r2SCAN+rVV10 run on a single Ge adatom on monolayer WSe2 (remark: this method missed its lab check on barriers) finished: adatom migration barrier for hopping in the most favorable direction = 0.376 eV
harmonic transition-state theory on optB88-vdW//rev-vdW-DF2 run on CH3CHC(ads) → CH2CHC(ads) + H(ads) on Al/Cu-terminated η2-CuAl(001) in the b < c < a axis setting (remark: the same calculation in rev-vdW-DF2 missed its lab check on barriers; the barrier may be too low, as DFT didn't follow the whole path) finished: log10(k_f/s⁻¹) at 200 °C = 1.6, log10(k_f/s⁻¹) at 300 °C = 3.5, log10(k_f/s⁻¹) at 400 °C = 4.8, base-10 logarithm of the per-site reverse rate constant in s⁻¹ at 300 °C and unit coverages = 5.2
hybrid DFT (HSE06) run on α-Al2O3, C dopant on an Al site, net spin 0 μB at charge -1 and 1 μB at charge -2, in a metastable form at charge -1 (remark: it has rearranged away from the named sites; one charge is never the lowest (negative U); one vibration describes it poorly; such values missed their lab check) finished: Huang–Rhys factor on the q = -1 potential energy surface, starting from the q = -2 structure = 30, effective mode energy in charge state -1, one-dimensional -1/-2 configuration coordinate = 86 meV, Huang–Rhys factor on the q = -2 potential energy surface, starting from the q = -1 structure = 25, effective mode energy in charge state -2, one-dimensional -1/-2 configuration coordinate = 84 meV, emission FWHM at 0 K for hole capture in charge state -2 = 0.59 eV
ωB97M-V/SMD//B3LYP-D4 run on the aqueous cleavage of the Si-O bond of Si(CH3)(OH)2-OSiH3 (a cluster model of a low-k organosilicate) by acid hydrolysis with H3O⁺, no further explicit waters, etchant at 1 mol/L, associative path (remark: this method missed its lab check; the change with temperature is unreliable; with so few waters the barrier may be far off) finished: Gibbs free energy of activation ΔG‡ at 80 °C for the greatest climb from the reactants or any previously reached minimum = 69.4 kJ/mol, common logarithm of the transition-state theory (TST) rate per bond per second in 1 molar etchant at 80 °C = 2.6, Gibbs free energy of activation ΔG‡ at 160 °C for the greatest climb from the reactants or any previously reached minimum = 76.6 kJ/mol, common logarithm of the transition-state theory (TST) rate per bond per second in 1 molar etchant at 160 °C = 3.7
CCSD(T)//ωB97X-D3(BJ) run on electron-induced dipolar dissociation of gaseous ZrF4(AsH3) into F⁻ and ZrF3(AsH3)⁺ (remark: not checked against measurements) finished: thermochemical onset at 0 K = 9.66 eV
r2SCAN + one-dimensional multiphonon theory with HSE06 coupling run on h-BN (P63/mmc), B on N's site, net spin 1 μB at charge -1 and 0 μB at charge -2 (remark: one vibration describes it poorly; the repulsion is overstated; such values missed their lab check badly, and real capture can be far faster) finished: direct multiphonon-emission cross section for conduction-band electron capture at 300 K, q = -1 = 2.6e-19 cm²
RPBE on rescaled rev-vdW-DF2 geometries run on diffusion of subsurface O toward the Al/Ru-terminated RuAl(110) surface, the most weakly bound atom of an adsorbed layer of 10.5 O atoms/nm² (8 per cell), with the others left on the surface, from its most stable site 2.15 to 4.3 Å deep to that up to 2.15 Å deep (remark: not checked against measurements) finished: overall classical barrier height (ZPE excluded) = 0.87 eV
rev-vdW-DF2//r2SCAN+rVV10 run on adsorbed O3 on a GaN(0001) surface with H on 75% of the top Ga atoms, coverage 0.95 per nm², intact (remark: not checked against measurements; the gap nearly closes, so it's sensitive to the cell and method; the slab has an unscreened polarization field; at best metastable, as a reacted form is lower in r2SCAN+rVV10; a bond of the surface opens) finished: adsorption energy (negative if bound) = -1.36 eV
CCSD(T)//ωB97X-D3(BJ) run on the gas-phase ion-pair formation e⁻ + BBr3(py) → BBr3⁻ + pyridine⁺ + e⁻, py: pyridine (remark: not checked against measurements) finished: thermochemical onset at 0 K = 9.57 eV
HSE06-D3(BJ)//r2SCAN+rVV10 run on GaF3(01-12) slab with one more GaF3 unit, reaction Ga(C2H5)3* → Ga(C2H5)3(g) at the added Ga atom (originally bonded to 6 F), 2.01 nm² cell (remark: not checked against measurements; a state may be metastable) finished: energy cost of releasing the etch product from the surface into the gas phase = 2.20 eV
r2SCAN+rVV10 + SOC run on hafnium substituting for molybdenum next to one hydrogen adatom in free-standing monolayer 2H-MoTe2 (remark: the same atoms are lower as another defect; such values missed their lab check) finished: acceptor ionization energy (0/−1) = 0.37 eV, (0/−1) charge transition level below the CBM = 0.67 eV, (0/-1) charge transition level relative to the vacuum level = -4.58 eV
r2SCAN+rVV10//rev-vdW-DF2 run on step SiH4* + I* → SiH3* + HI* on Si-terminated TaSi2(10-12) at a pre-existing I coverage of 6.5 per nm², 1.53 nm² cell (remark: the same calculation in rev-vdW-DF2 missed its lab check on clean surfaces' barriers; the surface itself rearranges; an adsorbed state may be short-lived; the barrier may be far too high, as the path may not begin at the reactant's lowest pose; the search may have missed a lower arrangement of the layer) finished: activation energy relative to the separately adsorbed reactants = 1.36 eV
r2SCAN + harmonic transition-state theory run on O vacancy near the SiO2/GaN interface, polar faces of GaN, 3.0 Å into the amorphous SiO2 from interface 1, the Ga face, (0001), of GaN against SiO2, total charge 0, reaction: among the atoms of Si-Si + HF, a step that breaks Ga-F, Si-Si and O-H and forms Ga-H, Si-F and Si-F (remark: one path at one site in one model; a more direct path may be much lower; more than one step, with one saddle converged; only H's modes are counted, with one too many at the saddle; no tunnelling; not checked against measurements) finished: hydrogen/deuterium rate ratio of the forward reaction at 125 °C = 2.5, hydrogen/deuterium rate ratio of the forward reaction at 400 °C = 1.6, H/D KIE for the reverse step at 125 °C = 1.1, H/D KIE for the reverse step at 400 °C = 1.1
DFT (r2SCAN) run on amorphous In-Zn mixed oxide with a molar In-to-Zn ratio of 1:2, O atom (bonded to 2 In and 2 Zn; to 2 In and 3 Zn without the defect; 2.66 Å from the defect) at an O vacancy holding one H (charge +1; as H on metal; the missing O was bonded to 1 In and 3 Zn; nearest metals Zn at 1.7 Å, Zn at 2.0 Å, Zn at 2.3 Å, In at 2.8 Å and In at 3.1 Å) (remark: not checked against measurements; a learned potential made the glass; includes a lasting rearrangement of the glass; without the cell's charged background, about 0.2 eV higher per unit of positive charge; with the core hole its sign may differ) finished: ΔE_B(O 1s, initial state) with respect to the pristine-film O average = 0.14 eV, change in the atom's initial-state O 1s binding energy on introducing the defect = 0.26 eV
HSE06 ΔSCF on r2SCAN+rVV10 geometries run on F/a-SiO2 at 4.1 F atoms nm⁻², C atom (bonded to 2 H, N and C; one of 4 alike) of intact adsorbed Hf(NEtMe)4, coverage 0.69 per nm² (remark: not checked against measurements; one small patch, and a learned potential made the glass; the surface is metastable, as it has a lower form) finished: C 1s BE shift from C with 2 H, N and C as bonded neighbors in TEMAH vapor = 0.49 eV
PBE0-D3(BJ)//ωB97X-D3(BJ) run on the gas-phase protolysis Sb(N(CH3)2)3 + HI → Sb(N(CH3)2)2I + HN(CH3)2 finished: H(products) − H(reactants) at 298 K = -107.2 kJ/mol
r2SCAN on HSE06 geometries run on hafnon (HfSiO4), Si–H defect pair (Si_Hf–H_i), charge 0, spin 1/2, about C1 symmetry (remark: this charge is never the stable one) finished: summed spin population Σρ(H) = 0.10 electrons, summed spin population Σρ(Hf) = 0.01 electrons, summed spin population Σρ(O) = 0.32 electrons, summed spin population Σρ(Si) = 0.58 electrons
HSE06 at r2SCAN's lattice run on 4H-SiC, Mg–Ti defect pair (Mg_Si–Ti_Si), 4H polytype, charge -2, C1 symmetry, local vibrational mode: the 2nd highest of 5, mostly of atoms other than the defect's Mg, in a phonon gap (remark: its lab check passed, but had no case like this) finished: harmonic vibrational frequency = 706 cm⁻¹
DFT-PBEsol run on diffusion of the Si self-interstitial along the coincidence interface of C54 TiSi2(001) with Ti-terminated TiN(111), matched at 7:19 surface cells, rotated by 4.2°, TiN strained by -3.1% and -3.6%, with a the shortest axis and c the longest (remark: the same calculation in r2SCAN missed its lab check; an idealized interface; not relaxed in its magnetic state; may depend on the cell's width; the interface was relaxed in a higher electronic state) finished: activation energy for migration along [110] = 1.17 eV, E_a for in-plane migration perpendicular to [110] = 1.17 eV, lowest-direction migration energy relative to bulk = 1.07 eV, migration barrier in the easiest direction minus the bulk's, plus the segregation energy = -1.31 eV
HSE06 ΔSCF on r2SCAN+rVV10 geometries run on Cl-terminated Si0.5Ge0.5(100)-(2×1) (one Cl per dimer atom), Ga atom (in C2H6Ga; bonded to 2 C, and to 2 Cl of the surface) of reacted GaMe3 (split into C2H6ClGa (with Cl from the slab, on Cl) and CH3 (on Ge)), coverage 0.82 per nm² (remark: its lab check passed, but had no case like this; one random arrangement of the alloy; its calibration, in a metal, may not carry over; other products may be lower) finished: E_B(Ga 2p3/2) (adsorbate-free surface E_vac = 0, calibrated to one experimental line) = 1123.05 eV
LC-ωPBE-D3(BJ)/SMD//B3LYP-D4 with no outer waters run on ligand exchange between [Hf(OH)6]²⁻ and C6H6O3 in water (yielding [Hf(C6H5O3)(OH)5]²⁻ + H2O), ligand, in any protonation state: maltolate (remark: not checked against measurements, and ωB97M-V/SMD's mean absolute error on binding constants is 9.3 log units) finished: log K value for the reaction at 25 °C = 3.8
r2SCAN-D4/SMD//B3LYP-D4 run on oxidative reaction of H2O2 with the Si–H bond of the silicon model cluster SiH(SiH3)2–H in aqueous medium, 6 further explicit waters, etchant at 1 mol/L, an alternative to the lowest path found, one-step oxidation (remark: this method missed its lab check) finished: Gibbs free energy of activation ΔG‡ at 25 °C for the greatest climb from the reactants or any previously reached minimum = 99.4 kJ/mol
HSE06 on r2SCAN geometries run on amorphous In-Ga mixed oxide with a molar In-to-Ga ratio of 3:1, In atom (bonded to 6 O; 3.91 Å from the defect) at an O vacancy holding two H (charge 0; as two H on metals; the missing O was bonded to 3 In and 1 Ga; nearest metals In at 2.1 Å, Ga at 2.2 Å, In at 2.3 Å, In at 2.4 Å and In at 3.3 Å) (remark: such values missed their lab check, which had only other elements; a learned potential made the glass) finished: QCC C_Q for In-115 = -170 MHz
hybrid DFT (HSE06) run on an N vacancy near the interface of HfO2 on GaN(0001), 0.9 Å into the GaN from interface 2, the N face, (000-1), of GaN against HfO2, at a site bonded to 3 Ga + 1 Hf (remark: one site in one model; the defect moves or rebonds away from this site) finished: M_tot (spin) for charge state +3 = 0.00 Bohr magnetons, d_min(Ga-Hf) across the vacancy, q = +3 = 3.15 angstrom